## hydroxylated monoclinic ZrO2(-111), with 4.5 bridging OH per nm², reaction O-H* + SiMe2(NMe2)2 → O-SiMe2(NMe2)* + HNMe2 (SiMe2(NMe2)2 = bis(dimethylamino)dimethylsilane), 1.33 nm² cell
optB88-vdW//r²SCAN+rVV10 results
remark: r2SCAN+rVV10 missed its lab check on barriers
TS energy relative to separated reactants: -0.70 eV

## aqueous-phase oxidation of Ge(SiH3)(OH)2-SiH3 (a model cluster for SiGe) with H2SO5 at the Ge-Si bond, 3 further explicit waters, etchant at 1 mol/L, its parts already together, multistep oxidation
B3LYP-D4/C-PCM results
remark: this method missed its lab check; a lower path may exist; ωB97M-V's barriers for Ge and SiGe are far above those from measured etch rates
Gibbs free energy rise ΔG (25 °C, between the two barrier-defining points of ωB97M-V): 69.3 kJ mol⁻¹

## amorphous Si3N4 with 4.3 NH2 and 4.3 NH per nm², reaction N-H* + Ru(EtCp)2 → N-Ru(EtCp)* + EtCpH (Ru(EtCp)2 = bis(ethylcyclopentadienyl)ruthenium) at a full inhibitor layer of acetic acid (bound by AcOH + NH2* → C2H3O2* + NH3; 4.3 per nm²), less one molecule per cell,, 1.16 nm² cell
optB88-vdW//r²SCAN+rVV10 results
remark: not checked against measurements; its edge-sharing tetrahedra may be unusually reactive; one patch of a glass that a learned potential made; the slab has a lower form
reaction energy to the adsorbed products, relative to the separated reactants: 0.88 eV

## anatase TiO2, migration of the In interstitial, path: the lowest for long-range travel, charge +3
GGA-PBEsol results
remark: not checked against measurements
ΔP_min, lowest principal value of the transition-state elastic dipole tensor less the orientational average of the ground-state one (P > 0 for expansion): -18.7 eV
second-largest eigenvalue of the migration dipole tensor P_sad − ⟨Pgs⟩, ground state averaged over its orientations, positive sign for dilation: -5.1 eV
largest principal value of the saddle-point elastic dipole tensor relative to the orientationally averaged ground-state dipole tensor (positive for lattice expansion): 1.3 eV

## MoO2Cl2 adsorbate on a hydroxylated Y2O3(111) surface (bixbyite structure) with a bridging OH coverage of 3.1 per nm², coverage 0.52 per nm², intact
r²SCAN+rVV10 results
remark: not checked against measurements; at best metastable, as a reacted form is lower in r2SCAN+rVV10
adsorption energy, negative when adsorption is favourable: -3.03 eV

## the gas-phase dissociative electron attachment e⁻ + InMe2I → InMeI⁻ + CH3
r²SCAN-D4//ωB97X-D3(BJ) results
remark: not checked against measurements
thermodynamic threshold energy at 0 K: 0.22 eV

## wurtzite GaN with Nd on 25% of the cation sites, stress-free, one quasi-random Ga36Nd12N48 cell
HSE results
remark: not checked against measurements
stiffened longitudinal acoustic velocity along c: 6.44 km/s

## acetylacetone (enol) adsorbed on hydroxylated bixbyite In2O3(111), with 3.4 bridging OH per nm², coverage 0.56 per nm², reacted: split into C5H7O2 (on In) and H (on O), 1 O-H bond opened
ωB97M-V//r²SCAN+rVV10 results
remark: not checked against measurements; other products may be lower
reactive adsorption energy from the gas (negative if exothermic): -1.88 eV

## otherwise pristine Si(001)-2×1 surface except for one P atom located just underneath the site, reaction Cl* + H* → HCl(g) (recombinative desorption) at the two atoms of one dimer (Si-Cl and Si-H), 2.36 nm² cell
rev-vdW-DF2//r²SCAN+rVV10 results
remark: r2SCAN+rVV10 missed its lab check on barriers; no saddle was found
E_act: 2.66 eV

## reaction AlH3(N(CH3)3)* → AlH2(N(CH3)3)* + H* on Al-terminated γ-TiAl(110)
RPBE//rev-vdW-DF2 results
remark: this method puts whole depositions too far uphill
energy change of the surface reaction, each species adsorbed on its own: -0.29 eV

## Mn at the Σ27 (115)[1-10] symmetric tilt grain boundary in fcc Cu, substituting for Cu, 1.0 solute atoms per nm²
PBEsol + Landauer transport results
remark: the same calculation in r2SCAN missed its lab check on pure metals' clean boundaries; may depend on the cell's size; what a magnetic solute adds depends strongly on the functional; may not be converged; the boundary changed form in its last relaxation
spin-up specific resistance: 0.252 fΩ m²
AR_↓: 0.390 fΩ m²

## rutile cell of 8 TiO2 formula units with 1 Ti replaced with Sc and 1 H inserted interstitially, lowest arrangement found, stress-free, space group P1, the ideal rutile cell's axes a ≤ b
PBEsol on r²SCAN+rVV10 geometries results
remark: this method missed its lab check
optical dielectric constant ε_opt (E ∥ a): 6.54
ε∞ along b: 6.58
cc component of the high-frequency dielectric tensor ε∞: 7.49

## gaseous ZrCl(OEt), name: chloro(ethoxo)zirconium
PBE0-D3(BJ)//ωB97X-D3(BJ) results
remark: not checked against measurements; a ground state's spin is unsure; not a one-electron transition, so may not be a spectrum's first strong band
vertical IP: 6.73 eV

## Bi2Te3-type In2Te3, r2SCAN structure
LAK results
remark: without dispersion, so weakly bound layers or chains may lie too far apart
specific Sharvin conductance, (0001) plane: 0.133 ×10¹⁵ S/m²
specific Sharvin conductance, (10-10) plane: 0.0765 ×10¹⁵ S/m²
specific Sharvin conductance, (11-20) plane: 0.0759 ×10¹⁵ S/m²
specific Sharvin conductance, (10-11) plane: 0.0779 ×10¹⁵ S/m²

## (2×1)-reconstructed Si0.5Ge0.5(100) with each dimer atom capped by one H, reaction Ge-H* + SiH3Me → Ge-SiH2Me* + H2 (SiH3Me = methylsilane), 1.22 nm² cell
optB88-vdW//r²SCAN+rVV10 results
remark: not checked against measurements; one random arrangement of the alloy
reaction energy to the adsorbed products, relative to the separated reactants: -0.48 eV
overall reaction energy, separated reactants to separated products: -0.43 eV
desorption energy of the gaseous by-product: 0.05 eV

## two-atom system of uncharged Se and Pt in free space, lowest electronic state found, relative to the separate atoms
scalar-relativistic r²SCAN results
remark: not checked against measurements
two-body interaction energy at 0.35 Å separation: 9075.9 eV
two-body interaction energy at 0.4 Å separation: 6233.4 eV
two-body interaction energy at 0.45 Å separation: 4399.4 eV
two-body interaction energy at 0.5 Å separation: 3138.0 eV
two-body interaction energy at 0.6 Å separation: 1644.0 eV
two-body interaction energy at 0.7 Å separation: 926.7 eV

## adsorbate-free α-Al2O3(0001), band of the symmetric C-H stretch of CH3 bonded to Si (3 modes per cell) at the reacting site after the step SiMe3(NMe2) → SiMe3* + NMe2*, 1.4 nm² cell
GGA-PBEsol results
remark: not checked against measurements; the product may have lower forms
out-of-plane IR intensity per cell: 11 km/mol

## (110)-oriented SrTiO3/CaHfO3 perovskite superlattice, 1 and 1 cation planes in turn, stress-free, space group Ccc2, pseudocubic axes a ≤ b
PBEsol on r²SCAN+rVV10 geometries results
remark: not checked against measurements
mean Hf Born charge Z* parallel to a: 6.13 e
mean Born effective charge Z*bb of Hf: 6.13 e
average Born effective charge of Hf along the c axis: 5.59 e
mean Ti Born charge Z* parallel to a: 5.78 e
mean Born effective charge Z*bb of Ti: 5.78 e
average Born effective charge of Ti along the c axis: 4.95 e

## TaSi2 in #180, 0.2 at.% excess Ta
r²SCAN + transition-state theory with r²SCAN vibrations results
remark: this method missed its lab check on diffusion in compounds; a lower path may exist
local Arrhenius slope −kB ∂ln D/∂(1/T) at 300 °C for net-transport, non-tracer D of whole formula units along c: 1.90 eV
base-10 logarithm of the formula-unit diffusion coefficient for net, non-tracer transport parallel to c, in cm²/s, at 100 °C: -28.9
base-10 logarithm of the formula-unit diffusion coefficient for net, non-tracer transport parallel to c, in cm²/s, at 300 °C: -19.9
base-10 logarithm of the formula-unit diffusion coefficient for net, non-tracer transport parallel to c, in cm²/s, at 400 °C: -17.4
D0 for net transport of whole formula units (not tracer), ∥ c: 0.0007 cm²/s
c-axis activation volume for net diffusive transport of whole formula units (not tracer diffusion): 0.72 atomic volumes

## reduced-density amorphous InGaZnO4 (ρ = 5.53 g cm⁻³), O atom (bonded to 2 In, 1 Ga and 1 Zn; 3.95 Å from the defect) at an O vacancy holding one H (charge -1; as H on metal; the missing O was bonded to 4 In; nearest metals In at 1.9 Å, In at 2.0 Å, In at 2.5 Å, In at 2.7 Å and Ga at 3.6 Å)
r²SCAN results
remark: such values missed their lab check; a learned potential made the glass; metals trap two of the electrons, and in HSE06 such forms are almost never as stable as charge +1; includes a lasting rearrangement of the glass; the sign means little, as η is near 1
C_Q(¹⁷O): 2.47 MHz
EFG tensor asymmetry: 0.94

## MeSO3H adsorbed on TiN(111), with a full layer of NH in the places of the next N, coverage 1.08 per nm², intact
rev-vdW-DF2 results
remark: not checked against measurements; an idealized termination; at best metastable, as a reacted form is lower in r2SCAN+rVV10
adsorption energy, negative when adsorption is favourable: -0.67 eV

## gas-phase reaction SeCl(OMe) → SeCl + OMe
a collision-limit estimate on ωB97M(2)//PBE0-D3(BJ) results
remark: not checked against measurements
log10 k∞ (s⁻¹), upper bound, 200 °C: -8.4
log10 k∞ (s⁻¹), upper bound, 300 °C: -3.9
log10 k∞ (s⁻¹), upper bound, 400 °C: -0.8

## CaF2 in #225, mode I cleavage on (110), fluorite-type structure, with a stepped cut in a cell of 3.84 × 10.87 Å
PBEsol on rescaled r²SCAN geometries results
remark: not checked against measurements
relaxed cleavage energy (sum over both faces, most stable structure found in r2SCAN): 1.148 J/m²

## Nb in Im-3m, I on Nb's site
r²SCAN results
defect relaxation volume (216-site supercell): 3.8 Å3
shortest defect–Nb distance: 2.93 Å
QTAIM charge of the I defect atom: -0.95 e

## dissociation of adsorbed CH3C into adsorbed CH3 and adsorbed C on the Si-terminated (112) surface of tetragonal WSi2
harmonic transition-state theory on r²SCAN+rVV10//rev-vdW-DF2 results
remark: the same calculation in rev-vdW-DF2 missed its lab check on barriers; the surface itself rearranges
base-10 logarithm of the per-site reverse rate constant in s⁻¹ at 300 °C and unit coverages: -5.4

## Mo in #229, atomic hydrogen adsorbed on the (110) surface, unreconstructed, with the step along [1-11], on the vicinal (5 4 -1) surface with terraces 11.5 Å wide, one H per 8.1 Å of step, with H at the step, bonded to 2 Mo of the step's edge and 1 Mo of the step's foot
RPBE on rescaled PBEsol geometries results
remark: not checked against measurements
energy relative to the most stable terrace site: 0.06 eV

## a-InZnO (In:Zn = 1:2), In atom (neighbours O at 2.11, 2.13, 2.13, 2.19, 2.19 and 2.52 Å; nearest metal Zn at 3.09 Å; 3.36 Å from the defect) at interstitial H (charge 0; as H on metal; nearest metals Zn at 1.7 Å, In at 2.4 Å, Zn at 2.8 Å, In at 2.9 Å and Zn at 3.1 Å)
HSE06 on r²SCAN geometries results
remark: a learned potential made the glass; the structure isn't a minimum in HSE06; this form is never the stable one in HSE06
l = 0 component of the spin population in the atom's PAW augmentation sphere: -0.001 electrons
l = 1 projected spin population in the atom's PAW augmentation sphere: -0.002 electrons
l = 2 spin population in the atom's PAW augmentation sphere: 0.000 electrons

## vapor-phase ligand metathesis of SiF4 with Zn(C2H5)2 giving SiF3CH2CH3 and Zn(C2H5)F
PW6B95-D3(BJ)//ωB97X-D3(BJ) results
remark: not checked against measurements
enthalpy change of the reaction at 298 K: 8.9 kJ mol⁻¹

## two-atom system of uncharged Ca and Hf in free space, lowest electronic state found, spin-unrestricted
scalar-relativistic ωB97M-V results
remark: unlike r2SCAN's
difference between the numbers of majority- and minority-spin electrons at 1.1 Å: 4
difference between the numbers of majority- and minority-spin electrons at 1.8 Å: 0.00
difference between the numbers of majority- and minority-spin electrons at 2 Å: 0.00
difference between the numbers of majority- and minority-spin electrons at 2.2 Å: 0.00

## a parallel bilayer of MoS2 sliding from AbA BcB to AbA CaC stacking, at +2% biaxial strain, sites lettered from the bottom, anions in capitals
optB86b-vdW results
remark: not checked against measurements; sensitive to the choice of valence shells
interlayer E_bind: 24.80 meV/Å^2
potential energy barrier for sliding one layer over the other: 16.75 meV per unit cell
interlayer sliding barrier per unit area: 1.860 meV/Å^2
peak shear stress between the layers: 507 MPa

## isolated Cu atom on Rh(111) precovered with 1/4 monolayer of Cl
RPBE results
remark: not checked against measurements; the adatom is metastable, as it's lower once it enters or rearranges the surface; it may sink or react before it hops; the added element's arrangement is assumed
minimum activation energy for surface diffusion by hopping: 0.492 eV

## amorphous indium gallium zinc oxide with an atomic ratio of In:Ga:Zn = 10:1:1, hydroxyl's O at interstitial H (charge +1)
r²SCAN with a full core hole results
remark: such values missed their lab check; a learned potential made the glass; some sites aren't minima in HSE06; some sites include a lasting rearrangement of the glass
O K-edge XAS onset energy averaged over 15 sites (at a cross section of 0.25 Mb, broadened by 1 eV, aligned to the experimental ZnO peak): 533.29 eV
O K-edge XANES onset energy (minimum across 15 sites, 0.25 Mb cross-section criterion, 1 eV broadening, energy scale aligned with the measured ZnO peak): 532.79 eV
highest O K-edge XAS onset energy among 15 sites (at a cross section of 0.25 Mb, broadened by 1 eV, aligned to the experimental ZnO peak): 533.74 eV
site-to-site variation in the oxygen K-edge onset (1σ, 15 sites): 0.29 eV
O K-edge onset for O bonded to 2 In (σ = 0.25 Mb, 1 eV broadening, calibrated to expt. ZnO peak, avg. of 4 sites): 533.18 eV
mean O K-edge onset energy of the 4 sites coordinated by 2 In and 1 Zn (at a cross section of 0.25 Mb, 1 eV broadening, aligned to the experimental ZnO peak): 533.48 eV